Computed values

With transition-state theory with Eckart tunneling on ωB97M-V//ωB97X-D3(BJ), we obtain for the gas-phase ligand exchange Pt(CH3)3Cp + AlCl3 → Pt(CH3)2CpCl + Al(CH3)Cl2 (remark: not checked against measurements; a lower saddle may exist) a log10 of the reaction probability per collision (100 °C, high-pressure limit) of -16.4, a log10 of the reaction probability per collision (200 °C, high-pressure limit) of -14.3, a log10 of the reaction probability per collision (300 °C, high-pressure limit) of -12.9 and a log10 of the reaction probability per collision (400 °C, high-pressure limit) of -11.9.

With transition-state theory with Eckart tunneling on ωB97M-V//ωB97X-D3(BJ), we obtain for the gas-phase oxidative addition Rh(acac)(COD) + CH₃CH₂I → Rh(C₂H₅)(acac)(COD)I (acac: acetylacetonate, cod: 1,5-cyclooctadiene) (remark: this method missed its lab check on rates; may be far slower at low pressure; backside and radical paths weren't searched) a log10 of the reaction probability per collision (100 °C, high-pressure limit) of -25.6, a log10 of the reaction probability per collision (200 °C, high-pressure limit) of -21.5, a log10 of the reaction probability per collision (300 °C, high-pressure limit) of -18.8 and a log10 of the reaction probability per collision (400 °C, high-pressure limit) of -16.9.

With transition-state theory with Eckart tunneling on ωB97M-V//ωB97X-D3(BJ), we obtain for the gas-phase reaction Rh(Me-amd)(CO)₂ + CH₃SH → Rh(CH₃S)(CO)₂ + HMe-amd (HMe-amd: N,N'-dimethylacetamidine, Me-amd: N,N'-dimethylacetamidinate) (remark: this method missed its lab check on rates) a log10 of the reaction probability per collision (100 °C, high-pressure limit) of -8.5, a log10 of the reaction probability per collision (200 °C, high-pressure limit) of -7.9, a log10 of the reaction probability per collision (300 °C, high-pressure limit) of -7.5 and a log10 of the reaction probability per collision (400 °C, high-pressure limit) of -7.2.

With transition-state theory with Eckart tunneling on ωB97M-V//ωB97X-D3(BJ), we obtain for the gas-phase silylation Mo((CH3)3CN)2Cl2 + Si2H6 → Mo((CH3)3CN)2(SiH3)Cl + SiH3Cl (remark: not checked against measurements) a log10 of the reaction probability per collision (100 °C, high-pressure limit) of -23.2, a log10 of the reaction probability per collision (200 °C, high-pressure limit) of -19.7, a log10 of the reaction probability per collision (300 °C, high-pressure limit) of -17.4 and a log10 of the reaction probability per collision (400 °C, high-pressure limit) of -15.7.

With transition-state theory with Eckart tunneling on ωB97M-V//ωB97X-D3(BJ), we obtain for the vapor-phase ligand metathesis of ReCl₅ with SiH(CH₃)₃ giving ReHCl₄ and SiCl(CH₃)₃ (remark: not checked against measurements; strong spin-orbit coupling is left out) a log10 of the reaction probability per collision (100 °C, high-pressure limit) of -6.4, a log10 of the reaction probability per collision (200 °C, high-pressure limit) of -6.2, a log10 of the reaction probability per collision (300 °C, high-pressure limit) of -6.1 and a log10 of the reaction probability per collision (400 °C, high-pressure limit) of -6.0.

With transition-state theory with Eckart tunneling on ωB97M-V//ωB97X-D3(BJ), we obtain for the protonolysis reaction GeCl₃OCH₃(g) + CH₃OH(g) → GeCl₂(OCH₃)₂(g) + HCl(g) (remark: this method missed its lab check on rates) a log10 of the reaction probability per collision (100 °C, high-pressure limit) of -14.2, a log10 of the reaction probability per collision (200 °C, high-pressure limit) of -12.5, a log10 of the reaction probability per collision (300 °C, high-pressure limit) of -11.3 and a log10 of the reaction probability per collision (400 °C, high-pressure limit) of -10.5.

Calculations on the gas-phase protolysis Ta(CH3)Cl4 + HCl → TaCl5 + CH4 with transition-state theory with Eckart tunneling on ωB97M-V//ωB97X-D3(BJ) (remark: this method missed its lab check on rates) yield a log10 of the reaction probability per collision (100 °C, high-pressure limit) of -9.4, a log10 of the reaction probability per collision (200 °C, high-pressure limit) of -8.3, a log10 of the reaction probability per collision (300 °C, high-pressure limit) of -7.6 and a log10 of the reaction probability per collision (400 °C, high-pressure limit) of -7.1.

Calculations on the gas-phase ligand exchange Pt(CH3)2(cod) + BCl3 → Pt(CH3)(cod)Cl + BCl2CH3 (cod: 1,5-cyclooctadiene) with transition-state theory with Eckart tunneling on ωB97M-V//ωB97X-D3(BJ) (remark: not checked against measurements; a far lower saddle may exist) yield a log10 of the reaction probability per collision (100 °C, high-pressure limit) of -8.7, a log10 of the reaction probability per collision (200 °C, high-pressure limit) of -8.2, a log10 of the reaction probability per collision (300 °C, high-pressure limit) of -7.9 and a log10 of the reaction probability per collision (400 °C, high-pressure limit) of -7.7.

With transition-state theory with Eckart tunneling on ωB97M-V//ωB97X-D3(BJ), we obtain for the gas-phase ligand transfer V(N(CH₃)₂)4 + AlH₃ -> VH(N(CH₃)₂)3 + AlH₂(N(CH₃)₂) (remark: not checked against measurements; overstated, as the saddle lies below the reactants; the pair may be trapped as a complex) a log10 of the reaction probability per collision (100 °C, high-pressure limit) of -1.5, a log10 of the reaction probability per collision (200 °C, high-pressure limit) of -1.9, a log10 of the reaction probability per collision (300 °C, high-pressure limit) of -2.2 and a log10 of the reaction probability per collision (400 °C, high-pressure limit) of -2.3.

With transition-state theory with Eckart tunneling on ωB97M-V//ωB97X-D3(BJ), we obtain for the protonolysis reaction Al(CH₃)F₂(g) + HF(g) → AlF₃(g) + CH₄(g) (remark: this method missed its lab check on rates; overstated, as the saddle lies below the reactants) a log10 of the reaction probability per collision (100 °C, high-pressure limit) of -1.5, a log10 of the reaction probability per collision (200 °C, high-pressure limit) of -2.0, a log10 of the reaction probability per collision (300 °C, high-pressure limit) of -2.3 and a log10 of the reaction probability per collision (400 °C, high-pressure limit) of -2.5.

With transition-state theory with Eckart tunneling on ωB97M-V//ωB97X-D3(BJ), we obtain for the vapor-phase ligand metathesis of Mo(CH₃)₃Cl₂ with Al(CH₃)₃ giving Mo(CH₃)₄Cl and Al(CH₃)₂Cl (remark: not checked against measurements; a lower saddle may exist; overstated, as the saddle lies below the reactants) a log10 of the reaction probability per collision (100 °C, high-pressure limit) of -5.0, a log10 of the reaction probability per collision (200 °C, high-pressure limit) of -5.1, a log10 of the reaction probability per collision (300 °C, high-pressure limit) of -5.2 and a log10 of the reaction probability per collision (400 °C, high-pressure limit) of -5.2.

With transition-state theory with Eckart tunneling on ωB97M-V//ωB97X-D3(BJ), we obtain for the vapor-phase ligand metathesis of W(CH₃)₆ with GeH₄ giving WH(CH₃)₅ and GeH₃CH₃ (remark: not checked against measurements) a log10 of the reaction probability per collision (100 °C, high-pressure limit) of -17.8, a log10 of the reaction probability per collision (200 °C, high-pressure limit) of -15.2, a log10 of the reaction probability per collision (300 °C, high-pressure limit) of -13.5 and a log10 of the reaction probability per collision (400 °C, high-pressure limit) of -12.3.

With transition-state theory with Eckart tunneling on ωB97M-V//ωB97X-D3(BJ), we obtain for the gas-phase reaction MoO2(acac)2 + SiH(NH2)3 → MoH(O)(OSi(NH2)3)(acac)2 (second reactant: a molecular model of a hydride on nitride; surface modeled: silicon nitride; acac: acetylacetonate) (remark: not checked against measurements) a log10 of the reaction probability per collision (100 °C, high-pressure limit) of -19.1, a log10 of the reaction probability per collision (200 °C, high-pressure limit) of -16.6, a log10 of the reaction probability per collision (300 °C, high-pressure limit) of -15.0 and a log10 of the reaction probability per collision (400 °C, high-pressure limit) of -13.9.

With transition-state theory with Eckart tunneling on ωB97M-V//ωB97X-D3(BJ), we obtain for the protonolysis reaction Nb(CH₃O)₅(g) + HCl(g) → Nb(CH₃O)₄Cl(g) + CH₃OH(g) (remark: this method missed its lab check on rates; overstated, as the saddle lies below the reactants) a log10 of the reaction probability per collision (100 °C, high-pressure limit) of -1.2, a log10 of the reaction probability per collision (200 °C, high-pressure limit) of -1.9, a log10 of the reaction probability per collision (300 °C, high-pressure limit) of -2.4 and a log10 of the reaction probability per collision (400 °C, high-pressure limit) of -2.7.

Calculations on the vapor-phase conversion of AlF₃ and GeH₃ into AlF₂ and GeH₃F by an abstraction mechanism with transition-state theory with Eckart tunneling on ωB97M-V//ωB97X-D3(BJ) (remark: in ωB97M-V at 300 °C it's limited by the products' separation, so only an upper bound) yield a log10 of the reaction probability per collision (100 °C, high-pressure limit) of -16.2, a log10 of the reaction probability per collision (200 °C, high-pressure limit) of -12.7, a log10 of the reaction probability per collision (300 °C, high-pressure limit) of -10.5 and a log10 of the reaction probability per collision (400 °C, high-pressure limit) of -9.1.

With transition-state theory with Eckart tunneling on ωB97M-V//ωB97X-D3(BJ), we obtain for the gas-phase protolysis Ru(MeCp)2 + HCl → Ru(MeCp)Cl + MeCpH (MeCpH: 1-methylcyclopentadiene) (remark: this method missed its lab check on rates) a log10 of the reaction probability per collision (100 °C, high-pressure limit) of -23.8, a log10 of the reaction probability per collision (200 °C, high-pressure limit) of -19.5, a log10 of the reaction probability per collision (300 °C, high-pressure limit) of -16.7 and a log10 of the reaction probability per collision (400 °C, high-pressure limit) of -14.8.